r2SCAN predicts that RhPt8 (I4/mmm, tetragonal) has a formation energy of 0.00 eV per atom. r²SCAN+rVV10 predicts that a two-dimensional crystal of CdI2-type silicon disulfide (P-3m1, trigonal) (3 layers) has a theoretical smallest direct gap of 2.330 eV. HSE06 predicts that the VSiO3(001) surface (C2/c, monoclinic) (9.9 Å film) (remark: not the ground state) has a theoretical band gap of 0.22 eV. HSE12s predicts that a (010)-cut slab of YPtAg (about 14 Å thick (on the ordered crystal's own axes), with Lu for the outermost Y) has a theoretical band gap of 0.00 eV. r2SCAN predicts that RhWO5 (Pmma, orthorhombic) has a volume of 11.4 Å³ per atom. HSE06+D3 gives a sheet of Sn2SSe3 (R-3m) (2 layers) a mean distance to the nearest neighbour of 2.644 Å, a height between the outermost atoms of 9.633 Å and a mean spacing of the layers of 6.471 Å. r2SCAN predicts that Ba4Sc2TaSnO12 (I4/mmm) has a density of states within about 0.4 eV of the Fermi level of 0.522 states/eV per atom and an energy of mixing from Ba2ScSnO6 and Ba2ScTaO6 in the P4/mmm structure of -18.09 meV/atom. mTASK gives a two-dimensional crystal of monoclinic molybdenum ditelluride (1 layer) (remark: doubtful: the average over energy may be far from the value at the Fermi level itself, and can even change the other way) a density of states within about 0.2 eV of the Fermi level of 0.144 states/eV per atom. HSE06 gives Al on the Cd site (site 3 of 3) in ordered Mg0.125Cd0.875Te (I-42m, tetragonal) (1 in 14) (remark: doubtful: it includes the strain energy of another functional's geometry) a substitution energy of 1.40 eV. r²SCAN+SOC predicts that face-centered cubic iridium has a density of states within about 0.4 eV of the Fermi level of 0.910 states/eV per atom. r²SCAN+SOC gives the (0001) facet of americium(III) chloride (AmCl3) (P6_3/m, hexagonal) (8.2 Å film) a largest spin moment on one atom of 5.961 μB and a largest orbital moment on one atom, in size of 1.100 μB. LDA gives layered hexagonal MgMoN2 a theoretical widest gap near the Fermi level of 0.746 eV and a theoretical gap between filled and empty levels of 0.746 eV. TM gives the (100) surface of Sr2Ag2In (C2/c) (20.5 Å film) a work function of 2.49 eV. HISS gives Au on the Ag site in Ni2AgIn3 (Cmmm, orthorhombic) (1 in 6) a density of states within about 0.4 eV of the Fermi level of 0.291 states/eV per atom. PBEsol gives neutral interstitial C in MgIn5Se8 (I-4m2, tetragonal) (28-atom cell) a density of states within about 0.4 eV of the Fermi level of 0.127 states/eV per atom. WC gives Zr2Ti2CrN5 (I4/mmm, tetragonal) a density of states within about 0.4 eV of the Fermi level of 0.396 states/eV per atom, a spin polarisation near the Fermi level of 3.73 % and a largest spin moment on one atom of 2.642 μB. r²SCAN+D3(BJ)-ATM+SOC gives Pd6Sn2P (P31m, trigonal) a density of states within about 0.4 eV of the Fermi level of 0.269 states/eV per atom. SCAN+rVV10 gives Cs2WOBrCl4 (I4mm, tetragonal) (remark: doubtful: it includes the strain energy of another functional's geometry) an energy of mixing from Cs2WOBr5 and Cs2WOCl5 in the I4mm structure of 6.153 meV/atom. AM05+SOC gives As on the Cu site in chalcopyrite CuBS2 (25% As) a theoretical gap between filled and empty levels of 0.168 eV. PBEsol predicts that a neutral Si vacancy (next to 3 Ge and 1 Si) in SiGe (P-1) (32-atom cell, Si-rich) has a formation energy of 2.78 eV. HSE06 predicts that a neutral P-on-Ga antisite in In3GaP3Sb (Amm2, orthorhombic) (32-atom cell) has a theoretical gap between filled and empty levels of 0.000 eV. LDA gives the BaPt3(10-10) surface (R-3m, rhombohedral) (5.2 Å film) a work function of 3.23 eV. PBEsol predicts that the WCr5(100) surface (C2/m, monoclinic) (8.6 Å film) has a work function of 4.35 eV. TM predicts that ZrTa2C3 (C2/c, monoclinic) has a density of states within about 0.4 eV of the Fermi level of 0.286 states/eV per atom.